r2SCAN+D3(BJ)-ATM gives RbK2I3 (P-3m1) a calculated largest spacing between adjacent energy levels near the Fermi level of 4.581 eV and a calculated ε(lowest unoccupied) − ε(highest occupied) of 4.581 eV.